First-principles data

rigid-ion Morse (force field) gives TiSnSiO6 in P1 a G_VRH of 33.99 GPa, a Hill Young's modulus EH of 85.52 GPa, a highest zone-center phonon frequency of the computed cell of 969.3 cm^-1, an isotropic Poisson ratio (VRH) of 0.258, a polycrystalline longitudinal elastic wave velocity vl of 5.440 km s⁻¹ and an isotropic aggregate VS of 3.106 km s⁻¹.